LiBePdBr5 [C2/m] was studied in r2SCAN, of the electrons alone, at long wavelengths, where its birefringence equals 0.530 and its refractive index equals 2.069.
Within r2SCAN, of the electrons alone, at long wavelengths, Na3LuF6 [Cm] is found to have a birefringence of 0.022 and a refractive index of 1.422.
TlPb2Te2Br [I4/mmm] was studied in r2SCAN, of the electrons alone, where its birefringence equals 0.828 and its refractive index equals 3.787.
Within r2SCAN, of the electrons alone, TlAu3Se2 [P-3m1] is found to have a birefringence of 0.763 and a refractive index of 3.307.
TlGe3AsSe5 [P1] was studied in r2SCAN, of the electrons alone, where its birefringence equals 0.133 and its refractive index equals 2.980.
hexagonal Y2O3 [P-3m1] was studied in HSE06, of the electrons alone, at long wavelengths, where its birefringence equals 0.049 and its refractive index equals 1.976. Experiment gives Y2O3 (Ia-3) a refractive index of 1.915 (at 589 nm, 6-coordinate polymorph).
Within r2SCAN, of the electrons alone, YBi2O4Cl [P4/mmm] is found to have a birefringence of 0.142 and a refractive index of 2.266.
K8Li5Be7AlF30 [Pmm2] was studied in r2SCAN, of the electrons alone, at long wavelengths, where its birefringence equals 0.001 and its refractive index equals 1.301.
Within r2SCAN, of the electrons alone, TlPbI3 [Cmcm] is found to have a birefringence of 0.135 and a refractive index of 2.480.
MgP2O6 [C2/c] was studied in r2SCAN, of the electrons alone, at long wavelengths, where its birefringence equals 0.037 and its refractive index equals 1.578. In experiments on MgP2O6 (amorphous), the refractive index is 1.4974 (at 546.06 nm, melt-quenched glass).
Within r2SCAN, of the electrons alone, at long wavelengths, ZnICl [P31] is found to have a birefringence of 0.035 and a refractive index of 1.894.
Within r2SCAN, of the electrons alone, at long wavelengths, Li2TiCl6 [C2/m] is found to have a birefringence of 0.128 and a refractive index of 1.893.
Mg(ClO2)2 [P-1] was studied in r2SCAN, of the electrons alone, where its birefringence equals 0.309 and its refractive index equals 1.711.
NaGaTe2 [I4/mcm] was studied in r2SCAN, of the electrons alone, at long wavelengths, where its birefringence equals 0.480 and its refractive index equals 2.891.
CaCd2Sb2 [P-3m1] was studied in r2SCAN, of the electrons alone, where its birefringence equals 0.151 and its refractive index equals 3.652.
Within r2SCAN, of the electrons alone, LiO2 [C2/m] is found to have a birefringence of 0.652 and a refractive index of 1.862.
SrBe3O4 [P-62c] was studied in r2SCAN, of the electrons alone, at long wavelengths, where its birefringence equals 0.015 and its refractive index equals 1.726.
Within HSE06, of the electrons alone, at long wavelengths, BaPbZr2O6 [Amm2] is found to have a birefringence of 0.024 and a refractive index of 2.160.
thortveitite-type Sc2Si2O7 was studied in r2SCAN, of the electrons alone, at long wavelengths, where its birefringence equals 0.077 and its refractive index equals 1.826. In experiments on it, the refractive index is 1.809 (thortveitite, single crystal, at 589 nm, greatest principal value).
KI3Cl2 [C2] was studied in r2SCAN, of the electrons alone, at long wavelengths, where its birefringence equals 0.646 and its refractive index equals 2.001.
Within r2SCAN, of the electrons alone, at long wavelengths, NaAsS2 [C2/c] is found to have a birefringence of 1.039.
Within r2SCAN, of the electrons alone, CoTeCl [C2/m] is found to have a birefringence of 0.882 and a refractive index of 3.190.
Ba2P2Se6 [P21/c] was studied in r2SCAN, of the electrons alone, at long wavelengths, where its birefringence equals 0.109 and its refractive index equals 2.384.
Ba2ZrS4 [I4/mmm] was studied in r2SCAN, of the electrons alone, at long wavelengths, where its birefringence equals 0.136 and its refractive index equals 2.535.